Computed values

| compound | space group | method | ΔHf [eV/atom] | experimental value |
|---|---|---|---|---|
| GeTe | R-3m | r2SCAN+rVV10 | -0.07 | GeTe (R3m): formation enthalpy -33.5 kJ/mol |